First-principles data

Calculations on cubic VN(100) on a cubic YPd3(100) substrate with r²SCAN+rVV10 yield a separation work of 2.45 J m⁻², a minimum interfacial distance of 2.12 Å and a ΔΦ (VN relative to YPd3) of -0.98 eV.
Calculations on the InP(110)–RhSi interface with r2SCAN yield an interface energy per unit area of 1.10 J m⁻².
With r²SCAN+rVV10, we obtain for tetragonal ZnGeAs2(110) on a tetragonal ZnGeP2(110) substrate a separation work of 1.87 J m⁻², a minimum distance across the interface of 2.32 Å and a potential step due to the interface dipole of -0.14 eV.
Calculations on the β-Ga2O3(010)–WP2 interface with r2SCAN yield an interface energy per unit area of 2.32 J m⁻².